Computed values

r2SCAN+rVV10 run on clean diamond (001) 2x1, neutral Si atom on C's site, lateral cell area of 1.01 nm² (remark: this method missed its lab check; a structure isn't fully relaxed; its electronic state is in doubt) finished: E_seg, 9th → 4th layer, under a dimer row (negative if favorable) = 1.15 eV